r²SCAN run on FePd6Zn5 in C2/m, monoclinic finished: density of states within about 0.4 eV of the Fermi level = 0.347 states/eV per atom, spin polarisation near the Fermi level = -33.42 %, largest spin moment on one atom = 3.392 μB
r²SCAN run on BaZrAs2O8 in P-3, Sn substituting for As, 1 in 6 finished: substitution energy = 2.28 eV
HSE12 run on CuSn2, (001) film, about 12 Å thick, with Al for the outermost Sn finished: work function = 4.08 eV
r²SCAN run on Pt9Sn2Bi in P4/mmm, tetragonal, neutral Sn vacancy (V_Sn), 24-atom cell finished: mean outward shift of the defect site's first shell of neighbours = -0.057 Å, largest shift of a host atom = 0.186 Å
r2SCAN+D3(BJ) run on SnTa2Te6 in P-1 finished: density of states within about 0.4 eV of the Fermi level = 0.474 states/eV per atom
r2SCAN+rVV10 run on (101) Ti2Co2In surface in P4/mbm, tetragonal, 10.7 Å film finished: work function = 3.83 eV
revM06 run on ordered Ga0.5Al0.5As0.75Sb0.25 in Cm, monoclinic, neutral Ga vacancy (V_Ga) (site 1 of 4), 48-atom cell finished: theoretical gap between filled and empty levels = 0.000 eV, largest spin moment on one atom = 0.346 μB
PBEsol run on Rb2NaAs in P63/mmc, hexagonal, Sn incorporated on the As sublattice (Sn_As), 1 in 8 finished: substitution energy = 1.27 eV